Computed values

hybrid DFT (HSE06) predicts that HfPtPd2 in I4/mmm, No. 139 has a calculated bandgap energy of 0.00 eV. DFT (r2SCAN) gives ScRhPtSn (100) in I-4m2, No. 119 (4.2 Å film) a calculated bandgap energy of 0.00 eV.